DFT results

CoAl3 in P4/mmm; PBE; bulk modulus 105 GPa
PbHgSSe in P4/mmm; PET-OMat-S (machine-learned potential); bulk modulus 49 GPa